DFT results

zinc-blende cadmium(II) sulfide(110), 10.5 Å thin film
functional: HSE06@PBE
ionization potential (IP): 6.64 eV
experiment: CdS (phase not stated): ionisation energy 6.7 eV (single crystal, (110) face, 1x1 surface)

Mg2SSe(110) (P4/mmm), 8.0 Å thin film
functional: r²SCAN+rVV10
ionization potential (IP): 5.76 eV

BaAg2SnS4 (I222), (010) surface, 7.1 Å film
functional: DFT-PBEsol
ionization potential (IP): 5.64 eV

HfSSe (P2_1/m), ultrathin sheet, 2L
functional: rSCAN
ionization potential (IP): 6.20 eV